According to r2SCAN+rVV10 shifted to the HSE06 gap, AgPuCl$_4$ in C2/m, no. 12 has an optical absorption edge at 1 μm⁻¹ (direct transitions only) of 3.71 eV, a computed E$_{onset}$ − E$_g$ of 0.47 eV, an optical absorption edge at 10 μm⁻¹ (direct transitions only) of 5.64 eV, a direct optical absorption coefficient α at λ = 589 nm of 0.00 per μm and an ideal solar cell efficiency for a 0.5 μm thick absorber with direct absorption only of 0.7 %.
At the r2SCAN+rVV10 level, AgPSe4 in C2/c shows a computed band gap of 0.53 eV.
According to r²SCAN, Cu$_9$V$_4$O$_{18}$Cl$_2$ in P-1, no. 2 has an elastic tensor component C$_{44}$ of 45.4 GPa, an elastic tensor component C$_{55}$ of 27.0 GPa, an elastic tensor component C$_{66}$ of 36.4 GPa, an elastic tensor component C$_{14}$ of -11.3 GPa, an elastic tensor component C$_{15}$ of 4.5 GPa and an elastic tensor component C$_{16}$ of -16.6 GPa.
According to r²SCAN, Sc3PdAu2 in P4/mmm has an ε$_2$^inter(0.5 eV) of 63, an ε$_2$^inter(0.75 eV) of 25, an ε$_2$^inter(1 eV) of 11, an ε$_2$^inter(1.25 eV) of 5.5, an ε$_2$^inter(1.5 eV) of 5.0 and an ε$_2$^inter(2 eV) of 4.5.
At the r²SCAN level, Nb$_2$FeAl$_3$ in P6$_3$/mmc, no. 194 shows an average volume of niobium atoms by Bader partitioning of 17.1 Å3, an average volume of iron atoms by Bader partitioning of 21.3 Å3 and an average volume of aluminum atoms by Bader partitioning of 11.7 Å3.
According to r2SCAN shifted to the HSE06 gap, Y(SH)S in P2$_1$/m, no. 11 has an optical absorption edge at 1 μm⁻¹ (direct transitions only) of 3.40 eV, a computed E$_{onset}$ − E$_g$ of 0.36 eV, an optical absorption edge at 10 μm⁻¹ (direct transitions only) of 4.01 eV, a direct optical absorption coefficient α at λ = 589 nm of 0.00 per μm and an ideal solar cell efficiency for a 0.5 μm thick absorber with direct absorption only of 1.8 %.
At the r²SCAN level, V$_2$Ni$_3$Ga in Cmmm, no. 65 shows a V-site V$_{zz}$ of -0.81 ×10²¹ V/m², a quadrupole asymmetry parameter for vanadium of 0.05, an unsigned quadrupole coupling constant (QCC) of V of 1.02 MHz, a highest NQR transition frequency for V of 0.219 MHz, a Ga-site V$_{zz}$ of 3.90 ×10²¹ V/m² and a quadrupole asymmetry parameter for gallium of 0.25.
At the r²SCAN level, CaAuZn in Imm2 shows a ħω_p (intraband, unscreened) of 5.00 eV, a minimum unscreened ħω_p over polarizations of 3.79 eV, an energy of the lowest-lying plasmon of 10.24 eV, a plasmonic FOM (−Re ε/Im ε) at 633 nm of 0.47, a fraction of incident sunlight absorbed by an opaque specimen of 33 % and a fraction of daylight transmitted by a 10-nm-thick film of 28 %.
At the r²SCAN level, AgAu$_2$Bi in P4/mmm, no. 123 shows a ħω_p (intraband, unscreened) of 6.34 eV, a minimum unscreened ħω_p over polarizations of 5.84 eV, an energy of the lowest-lying plasmon of 9.90 eV, a plasmonic FOM (−Re ε/Im ε) at 633 nm of 0.45, a fraction of incident sunlight absorbed by an opaque specimen of 31 % and a fraction of daylight transmitted by a 10-nm-thick film of 21 %.
At the r2SCAN+rVV10 level, thallium fluoride (TlF) in Pbcm, no. 57 shows an in-plane electron effective mass of 0.33 m_0, an n-type DOS effective mass of 1.0 m_0, an effective density of states for electrons at T = 300 K of 2.6e+19 per cm³, an energy of the next conduction band above the lowest one of 0.00 eV, an effective hole mass of 2.3 m_0 and an effective mass of holes within the layers of 2.1 m_0.
According to r2SCAN+rVV10, Ba$_6$SeS$_3$Br$_2$ in C2/m, no. 12 has a L* of 23, a CIELAB a* of -4, a CIE b* of -19 and a CIELAB chroma C* of 20.
According to r2SCAN+rVV10 shifted to the HSE06 gap, C4H9B5La2O15 in Cc has a long-wavelength index of refraction of 1.63, an ε$_∞$ of 2.67, an optical constant n at 589 nm of 1.65, a long-wavelength birefringence of 0.011, a birefringence at a wavelength of 589 nm of 0.012 and a reciprocal dispersive power of 66.
According to r²SCAN, YPdPtZn in R3m, no. 160 has a mean Bader charge on yttrium atoms of 1.80 e, a mean Bader charge on palladium atoms of -0.80 e, a mean Bader charge on platinum atoms of -1.34 e and a mean Bader charge on zinc atoms of 0.34 e.
According to r²SCAN, ScZr5C6 in C2/m has a ħω_p (intraband, unscreened) of 4.37 eV, a minimum unscreened ħω_p over polarizations of 4.31 eV, an energy of the lowest-lying plasmon of 15.78 eV, a plasmonic FOM (−Re ε/Im ε) at 633 nm of 0.08, a fraction of incident sunlight absorbed by an opaque specimen of 47 % and a fraction of daylight transmitted by a 10-nm-thick film of 37 %.
At the r²SCAN level, NpRu$_2$ in Fd-3m, no. 227 shows a mean Bader charge on neptunium atoms of 1.20 e and a mean Bader charge on ruthenium atoms of -0.60 e.
According to r²SCAN, Ba$_2$BiIrO$_6$ in Fm-3m, no. 225 has a Ba 5d contribution to N(E$_F$) in states per eV per Ba atom of 0.088, a Bi 6s contribution to N(E$_F$) in states per eV per Bi atom of 0.003, a Bi 6p contribution to N(E$_F$) in states per eV per Bi atom of 0.059, an Ir 5d contribution to N(E$_F$) in states per eV per Ir atom of 2.28 and an O 2p contribution to N(E$_F$) in states per eV per O atom of 0.25.
According to r²SCAN, ferroelectric colemanite (CaB$_3$O$_4$(OH)$_3$·H$_2$O) has a hull distance of 1 meV atom⁻¹, a cohesive energy (E$_{coh}$) of 5.31 eV atom⁻¹ and a mass density of 2.46 g cm⁻³. As measured, Ca2B6O11(H2O)5 (colemanite, P21/c) has a density of 2.4 g/cm³ (printed as specific gravity).
According to r2SCAN+rVV10, GdSeCl in Pmmn, no. 59 has an in-plane electron effective mass of 4.5 m_0, an n-type DOS effective mass of 9.2 m_0, an effective density of states for electrons at T = 300 K of 7e+20 per cm³, an energy of the next same-spin conduction band above the lowest conduction band of 0.00 eV, an effective hole mass of 0.79 m_0 and an effective mass of holes within the layers of 0.53 m_0.
At the r²SCAN level, Hf$_2$ZrSn in P4/mmm, no. 123 shows a minimum Hf–Sn interatomic distance of 3.13 angstrom and a minimum Hf–Zr interatomic distance of 3.13 angstrom.
According to r2SCAN+rVV10, TiSeS in R3m, no. 160 has an ω$_p$ of 1.35 eV, a r.m.s. Fermi speed of 3.31 ×10⁵ m/s, a ρ$_{0λ}$ product of 103 ×10⁻¹⁶ Ω m², a smallest intraband plasma frequency of 0.45 eV, a largest principal plasma frequency of 1.62 eV and a figure of merit ρλ along the optimal transport axis of 74.9 ×10⁻¹⁶ Ω m².
According to r2SCAN shifted to the HSE06 gap, HfZnPN in R-3m, no. 166 has a long-wavelength index of refraction of 3.31, an ε$_∞$ of 10.9, an optical constant n at 589 nm of 3.86, a long-wavelength birefringence of 0.238, a birefringence at a wavelength of 589 nm of 0.171 and an optical absorption edge at 1 μm⁻¹ (direct transitions only) of 2.00 eV.
According to HSE, C24H44Cu2O10 in P-1 has a computed lowest direct bandgap of 4.12 eV.
At the r2SCAN+rVV10 level, SrLaBi in P4/nmm, no. 129 shows an ε$_1$ at 633 nm of 7.1 and an imaginary part of the dielectric constant at a wavelength of 633 nm of 9.4.
At the r²SCAN level, Ca$_3$AuSi$_3$ in C2/m, no. 12 shows an absorptive part ε$_2$ of the interband dielectric function averaged from 800 to 2500 nm of 11.